Computed values

elementary step SiCl3* + * → SiCl2* + Cl* on Ir(111) by RPBE//rev-vdW-DF2 => forward barrier Ea,fwd, referenced to the adsorbed reactant 0.53 eV
CNH2* → CNH* + H* on Al/Ni-terminated NiAl(110) by rev-vdW-DF2 (remark: this method missed its lab check) => forward barrier Ea,fwd, referenced to the adsorbed reactant 1.28 eV
the reaction SiCl2OC(CH3)(CHC(CH3)(O))* → SiClOC(CH3)(CHC(CH3)(O))* + Cl* on Si-terminated PtSi(011) (axes b < a < c) by r²SCAN+rVV10//rev-vdW-DF2 (remark: the same calculation in rev-vdW-DF2 missed its lab check; the barrier may be far too high, as the path may not begin at the reactant's lowest pose) => forward barrier Ea,fwd, referenced to the adsorbed reactant 0.49 eV
CH2C* → CHC* + H* on Co/Si-terminated CoSi2(110) by optB88-vdW//rev-vdW-DF2 (remark: the same calculation in rev-vdW-DF2 missed its lab check) => forward barrier Ea,fwd, referenced to the adsorbed reactant 1.36 eV
reaction NiO(Cp)* → NiO* + (Cp)* on Ni(111) by RPBE//rev-vdW-DF2 => forward barrier Ea,fwd, referenced to the adsorbed reactant 0.62 eV
surface reaction AlClI3* → AlClI2* + I* on the Al-terminated γ-TiAl(110) surface by r²SCAN+rVV10//rev-vdW-DF2 (remark: the same calculation in rev-vdW-DF2 missed its lab check; a bond is so stretched that an adsorbate may be little more than its pieces; only an estimate, as no saddle converged; the slab's lower magnetic state isn't used) => forward barrier Ea,fwd, referenced to the adsorbed reactant 0.02 eV
the reaction NCCN* → 2 CN* on Ru(0001) by rev-vdW-DF2 (remark: this method missed its lab check) => forward barrier Ea,fwd, referenced to the adsorbed reactant 0.45 eV
loss of one H atom from adsorbed C2H4 to the surface, forming CH2CH* and H*, on Si-terminated Mo3Si(110) by optB88-vdW//rev-vdW-DF2 (remark: the same calculation in rev-vdW-DF2 missed its lab check) => forward barrier Ea,fwd, referenced to the adsorbed reactant 0.73 eV, apparent activation energy relative to the gas-phase reactant -0.03 eV
dissociation of adsorbed MoCl5 into adsorbed MoCl4 and Cl on CH3-precovered Mo(110) (7.1 CH3 per nm²), slab cell with a surface area of 1.12 nm² by r²SCAN+rVV10//rev-vdW-DF2 (remark: the same calculation in rev-vdW-DF2 missed its lab check on clean surfaces' barriers; the layer rearranges into a higher form than its reference, and a lower one may exist) => forward barrier Ea,fwd, referenced to the adsorbed reactant 0.45 eV, apparent activation energy relative to the gas-phase reactant -1.99 eV
elementary step HCOOH* + * → CHOH* + O* on W(110) by r²SCAN+rVV10//rev-vdW-DF2 (remark: the same calculation in rev-vdW-DF2 missed its lab check) => forward barrier Ea,fwd, referenced to the adsorbed reactant 0.35 eV, apparent activation energy relative to the gas-phase reactant -1.77 eV
reaction Ti(N(CH3)2)2* → Ti(N(CH3)2)* + N(CH3)2* on N/Ti-terminated TiN(100) by optB88-vdW//rev-vdW-DF2 (remark: the same calculation in rev-vdW-DF2 missed its lab check) => forward barrier Ea,fwd, referenced to the adsorbed reactant 2.11 eV
reaction SiCl2CH3* → SiClCH3* + Cl* on Si-terminated ZrSi2(021) (axes c < a < b) by rev-vdW-DF2 (remark: this method missed its lab check; the barrier may be too low, as DFT didn't follow the whole path) => forward barrier Ea,fwd, referenced to the adsorbed reactant 0.40 eV
elementary step RhH(CO)3* + * → Rh(CO)3* + H* on Rh(111) by RPBE//rev-vdW-DF2 => forward barrier Ea,fwd, referenced to the adsorbed reactant 0.34 eV
elementary step SiCl3N(C(CH3)(NCH3))(CH3)* → SiCl3* + Me-amd* over Si-terminated RhSi(011) (structure type MnP, b < a < c setting), Me-amd: N,N'-dimethylacetamidinate by r²SCAN+rVV10//rev-vdW-DF2 (remark: the same calculation in rev-vdW-DF2 missed its lab check; a lower, chelated state may have been missed; a lower path, on which other bonds change too, may exist; only an estimate, as no saddle converged) => forward barrier Ea,fwd, referenced to the adsorbed reactant 1.61 eV
HCN* → CH* + N* on Co/Si-terminated CoSi(100) by optB88-vdW//rev-vdW-DF2 (remark: the same calculation in rev-vdW-DF2 missed its lab check) => forward barrier Ea,fwd, referenced to the adsorbed reactant 1.33 eV, apparent activation energy relative to the gas-phase reactant 0.12 eV
the reaction Al(N(CH3)2)(Cp)* → Al(Cp)* + N(CH3)2* on Al-terminated Al3Ti(110) by r²SCAN+rVV10//rev-vdW-DF2 (remark: the same calculation in rev-vdW-DF2 missed its lab check) => forward barrier Ea,fwd, referenced to the adsorbed reactant 0.96 eV